First-principles data

According to r2SCAN, interstitially incorporated Ru in amorphous Sc2O3 (charge state +2, ground-state site in each structural model, averaged over models) (remark: a learned potential made the glass) has a Bader charge of Ru of 1.02 e and a total magnetic moment of 1 μB. At the r2SCAN on r2SCAN+rVV10 geometries level, a Ru atom (bonded to 6 C, and to 4 Co of the surface) of intact adsorbed RuCp2 on clean (0001) surface of cobalt (adsorption density 1.19 nm⁻²) (remark: partly dissociated, with a bond stretched by over 18%; at best metastable, as a reacted form is lower) shows a net Bader charge of the ruthenium atom in the ground state of 0.28 e, a final-state Bader charge of Ru, including the core-hole charge of -0.03 e, an on-site spin magnetic moment μ_s of Ru (ground state, no core hole) of 0.37 μB, a Ru local magnetic moment (spin part, with core hole) of 0.35 μB and a Bader electrons gained by the adsorbate upon core-hole creation (overestimates the charge transfer) of 1.14.